Calculated properties

We ran harmonic transition-state theory on optB88-vdW//rev-vdW-DF2 on the surface reaction CH2C(CH2)CH2O(ads) + O(ads) → CH2C(CH)CH2O(ads) + OH(ads) on Ru(10-15) (remark: the same calculation in rev-vdW-DF2 missed its lab check on barriers) and found that its log10 k_fwd (s⁻¹ per site, unit coverages) at 200 °C is -4.2, its log10 k_fwd (s⁻¹ per site, unit coverages) at 300 °C is -1.2, its log10 k_fwd (s⁻¹ per site, unit coverages) at 400 °C is 0.9 and its 300 °C reverse rate constant per site at unit coverages, log10(k/s⁻¹) is 1.9.

When trifluoroacetylacetone (enol) adsorbed on bare CoSi2(111), ending in a Si-Co-Si trilayer (coverage 0.91 per nm², intact) is calculated with r2SCAN+rVV10 (remark: not checked against measurements; distant slab atoms move, so it may depend on the cell's size), the adsorption energy (negative if bound) is -1.71 eV.

We ran TASK on r2SCAN geometries on InGaZnO4 (R3m) with W on 11.1% of the Ga sites (1.4×10²¹ cm⁻³) (crystal with Ga and Zn in separate layers, periodic array of neutral dopants, at the undoped r2SCAN lattice, site symmetry m, no spin-orbit coupling) (remark: the same calculation in HSE06 missed its lab check; another form is close in energy, and other methods may prefer it) and found that its EF − E_VBM is 3.895 eV and its blue shift of the absorption edge is 1.219 eV.

We ran r2SCAN on a Rh dopant on a Hf site (Rh(Hf)) in monoclinic HfO2 (net magnetization 3 μB (q = +2), 2 μB (q = +1)) (remark: the same atoms are lower as another defect; the spin is unsure; one charge would lose its carrier to a band; such values missed their lab check) and found that its energy of the effective phonon mode at charge +2, 1D configuration coordinate for the +2/+1 transition is 26 meV, its lattice relaxation energy in charge state +1, starting from the relaxed structure of charge state +2 is 0.54 eV, its electron–phonon coupling strength (Huang–Rhys factor) in charge state +1, from the geometry of charge state +2 is 12, its energy of the effective phonon mode at charge +1, 1D configuration coordinate for the +2/+1 transition is 30 meV and its photoluminescence linewidth at 0 K for recombination of a conduction-band electron with the defect in charge state +2 is 0.43 eV.

We ran transition-state theory on r2SCAN+rVV10 on one CO2 molecule in low-density SiO2 glass (remark: not checked against measurements; the glass is a bond-switching model; may hold only below about 10^4 Pa; uncertain by an order of magnitude or more; a real film may be far more permeable; in some cells what the saddle joins is unconfirmed, or a lower path may be missing, or the top is approximate, as no saddle converged, or one of the path's saddles is unconfirmed, so the barrier may be too low) and found that its decadic logarithm of the gas permeability coefficient in mol/(m s Pa), low-concentration limit, 25 °C, median of 5 model cells is -11.0.

When a Ce dopant on a W site (Ce(W)) in 2H-WS2 is calculated with G0W0@r2SCAN + r2SCAN+rVV10 relaxation energies (remark: less sure for a partly filled d or f shell; not converged with the cell's size; not checked against measurements), the double acceptor level (−1/−2) above Ev is 0.86 eV.

We ran optB88-vdW//rev-vdW-DF2 on the reaction Mo(PF3)4* → Mo(PF3)3* + PF3* on Si-terminated hexagonal MoSi2(10-11) (remark: this method puts whole depositions too far uphill) and found that its ΔEr (each adsorbed species calculated separately) is -1.43 eV.

When an O atom (bonded to 2 In and 1 Zn at 2.03 to 2.07 Å) in a-InGaZnO4 at a low density of 5.53 g/cm³ (quenched sample no. 4, free of defects) is calculated with r2SCAN (remark: such values missed their lab check; a learned potential made the glass), the nuclear quadrupole coupling constant C_Q of ¹⁷O is 4.94 MHz and the quadrupolar asymmetry parameter ηQ is 0.30.

When the reaction HI* → H* + I* on Co/Si-terminated CoSi(100) is calculated with harmonic transition-state theory on rev-vdW-DF2 (remark: this method missed its lab check on barriers; the saddle is mainly another motion than the bond's breaking), the log10 of the forward rate constant in s⁻¹ at 200 °C is 11.8, the log10 of the forward rate constant in s⁻¹ at 300 °C is 11.8, the log10 of the forward rate constant in s⁻¹ at 400 °C is 11.8, the 300 °C reverse rate constant per site at unit coverages, log10(k/s⁻¹) is 3.4 and the log10 γ at 300 °C, γ = reaction probability per gas-surface collision is 0.0.

When the In–I pair (neutral atoms, isolated) (zero of energy at infinitely separated atoms, lowest electronic state obtained) is calculated with scalar-relativistic Hartree-Fock (remark: not checked against measurements), the pair potential V(r) at r = 0.8 Å is 755.6 eV, the pair potential V(r) at r = 0.9 Å is 484.9 eV, the pair potential V(r) at r = 1 Å is 307.9 eV, the pair potential V(r) at r = 1.1 Å is 197.1 eV, the pair potential V(r) at r = 1.2 Å is 128.3 eV and the pair potential V(r) at r = 1.3 Å is 85.01 eV.

When a Zn dopant on a Si site (Zn(Si)) in β-Si3N4 is calculated with DD-RSH-CAM (remark: this charge state isn't settled), the dNN(Zn–N) at q = +2 is 1.89 Å, the Δr(Zn) from the lattice site, q = +2 is 0.06 Å, the dNN(Zn–N) at q = +1 is 1.88 Å, the Δr(Zn) from the lattice site, q = +1 is 0.08 Å, the dNN(Zn–N) at q = 0 is 1.89 Å and the Δr(Zn) from the lattice site, q = 0 is 0.11 Å.

We ran PBEsol on Hf0.5Zr0.5O2:Lu (Pca2₁, 6.25% cation-site substitution, 1.56% of O sites vacant for charge balance) (Hf15Zr15Lu2O63 SQS (one configuration), (111) film, in-plane strain -2% biaxial, single domain, long axis labelled 1, polarization axis labelled 3 with its sense taken from the fluorite parent) (remark: not checked against measurements) and found that its 33 component of the piezoelectric stress tensor e is -1.62 C/m², its 31 component of the piezoelectric stress tensor e is -0.80 C/m², its 32 component of the piezoelectric stress tensor e is -1.53 C/m², its 15 component of the piezoelectric stress tensor e is -0.09 C/m² and its 24 component of the piezoelectric stress tensor e is 0.77 C/m².